DFT results

* cubic Y₂O₃, rhodium substituting for yttrium, lattice site of multiplicity 8 and Wyckoff letter a, bonded to 6 O, bond lengths averaging 2.28 Å: DD-RSH-CAM (remark: this charge state isn't settled) distance between Rh and its nearest neighbor O in the -3 charge state 2.05 Å, off-center distance of the Rh dopant, charge state -3 1.24 Å, distance between Rh and its nearest neighbor O in the -4 charge state 2.07 Å, off-center distance of the Rh dopant, charge state -4 1.39 Å
* GaInZnO₄ in #160, rhodium substituting for indium: DD-RSH-CAM distance between Rh and its nearest neighbor O in the +4 charge state 1.87 Å, off-center distance of the Rh dopant, charge state +4 0.11 Å, distance between Rh and its nearest neighbor O in the +2 charge state 1.86 Å, off-center distance of the Rh dopant, charge state +2 0.02 Å, distance between Rh and its nearest neighbor O in the +1 charge state 1.99 Å, off-center distance of the Rh dopant, charge state +1 0.02 Å
* B-Ta₂O₅ in #15, rhodium substituting for tantalum: r²SCAN distance between Rh and its nearest neighbor O in the +3 charge state 1.81 Å, off-center distance of the Rh dopant, charge state +3 0.17 Å, distance between Rh and its nearest neighbor O in the +2 charge state 1.82 Å, off-center distance of the Rh dopant, charge state +2 0.16 Å, distance between Rh and its nearest neighbor O in the +1 charge state 1.81 Å, off-center distance of the Rh dopant, charge state +1 0.13 Å